1. SrPdCuGe2 (space group I-4m2, No. 119), Zn(Ge), on 1 of 10 sublattice sites: DFT-r2SCAN DOS within ~0.4 eV of EF 0.429 states/eV per atom
2. Rb3RhF6 (space group P-1), neutral F vacancy (site 1 of 3), 30-atom cell: DFT (LDA) total spin magnetic moment of the cell 1 Bohr magnetons, largest single-site spin moment (m_max) 0.776 Bohr magnetons
3. Mg3Y3PdCuGa (space group P3, No. 143), N(i)^{0}, vs. pure elements, 27 atoms/cell: DFT-PBEsol energy of formation -2.0 eV
4. YRuZn2 (space group I4/mmm, No. 139), Va(Zn)^{0}, vs. pure elements, 32 atoms/cell: optPBE-vdW (remark: doubtful: it includes the strain energy of another functional's geometry) energy of formation 0.7 eV